{"compound": "Cu", "space_group": "Fm-3m", "system": "Al-S pair (Al on Cu's site and S on Cu's site), 108-site supercell, 4.42 Å apart, on lattice sites 4.37 Å apart, sharing 2 host neighbours", "method": "PBEsol on rescaled r2SCAN geometries", "remark": "the same calculation in r2SCAN missed its lab check on indium's pairs in Cu and Ag", "binding energy Eb (positive values indicate an attractive interaction) [eV]": -0.007}